Simulation summary

compound  functional  remark  298 K activation enthalpy for the singlet channel measured from the separated-reactant asymptote [kJ mol⁻¹]
metathesis reaction SiH(CH₃)₃ + SiH₂Cl₂ → SiHCl(CH₃)₂ + SiH₂ClCH₃ in the gas phase  CCSD(T)//ωB97X-D3(BJ)  not checked against measurements  235.4